Computed values

We ran HSE06 on r2SCAN+rVV10 geometries on perovskite-type BaTiO3 in which zirconium replaces 1 of the titanium atoms in 8 formula units (unstressed R3m structure) (remark: not checked against measurements) and found that its calculated band gap is 4.00 eV.